First-principles data

formula & space group & system & theory & theoretical lowest direct band-gap energy E$_{dir}$ [eV] \\
\hline
ClILi$_2$ & P4mm & - & PBE+D3(BJ) & 4.743 \\
MoSi$_6$W$_2$ & C222 & uniaxially strained by -1.5% along [001], zero transverse strain & DFT-HSE06 & 0.937 \\